DFT results

DD-PBE0 on HSE06 geometries gives hafnium-site zirconium neighboring the oxygen vacancy (Zr_Hf–V_O) in m-hafnia (charge -1, spin 1/2, on the O site with 4 Hf at a mean 2.20 Å, about C1 symmetry, nucleus: Hf with 7 O at 2.05 to 2.26 Å, 3.41 Å from the atom with the most spin) (remark: hardly checked against measurements for such a metal; the orbital term is left out, and may be large; the isotropic part lacks core polarization) an isotropic hyperfine coupling constant of ¹⁷⁷Hf of 7.92 MHz and a dipolar ¹⁷⁷Hf hyperfine coupling constant T (A∥ = a_iso + 2T) of -0.19 MHz.